Calculated properties

Within r2SCAN+rVV10, a single copper adatom on a bare InAs(110) surface (remark: this method missed its lab check on barriers; the adatom is metastable, as it's lower once it enters or rearranges the surface) is found to have an activation energy for adatom hopping in the second easiest direction of 0.956 eV.

Within DFT (PBEsol), an isolated Mo adatom on a pseudomorphic Ru monolayer on Ta(110) (remark: not checked against measurements; the adatom is metastable, as it's lower once it enters or rearranges the surface; it may sink or react before it hops; a lower route may have been missed; the clean slab's structure differs between functionals; the added element's arrangement is assumed) is found to have an activation energy for adatom hopping in the second easiest direction of 0.680 eV.